monoclinic hafnium dioxide, pair made of a Sn-on-Hf substitution and an Y-on-Hf substitution, charge 0, spin 1/2, about C1 symmetry, nucleus: O with 1 Sn at 2.01 Å, 1 Hf at 2.10 Å, 1 O at 2.23 Å and 1 Y at 2.39 Å, 2.23 Å from the atom with the most spin | r2SCAN on HSE06 geometries (remark: in a test radical the isotropic part was over 25% off the all-electron value) | ¹⁷O hyperfine coupling (Axx + Ayy + Azz)/3: -56.2 MHz | A_dip(¹⁷O) (A∥ = A_iso + 2A_dip): -56.0 MHz